Calculated properties

At the DFT-LDA level, hexagonal Co2Cu [P-6m2] shows a net magnetic moment of 1.09 μB per atom.
At the DFT (PBE) level, trigonal CoO6Zn5 [P3m1] (-1% biaxial strain in the (0001) plane) shows a net magnetic moment of 0.25 μB per atom.
At the revPBE level, rhombohedral BiFe2O6Ti [R3] shows a net magnetic moment of 0.01 μB per atom.
At the vdW-DF-cx level, NiCoPt2 [Cmmm] (+2% biaxial strain in the (010) plane) shows a net magnetic moment of 0.82 μB per atom.